Calculated properties

At the r²SCAN level, Ba<sub>3</sub>Pd<sub>2</sub>ZnP<sub>3</sub> (P-62m) shows a spin polarisation of the current, negative for the minority spin of 0.0 %, a lowest plasma frequency of any direction of 0.47 eV, a highest plasma frequency of any direction of 3.60 eV, a resistivity times mean free path of 35.9 10⁻¹⁶ Ω m², a resistivity times mean free path, along the best axis of 24.2 10⁻¹⁶ Ω m² and a root-mean-square Fermi velocity of 5.99 10⁵ m/s.
At the r²SCAN level, ZrAs<sub>2</sub> (I4/mmm) shows a formation energy of -0.9 eV per atom.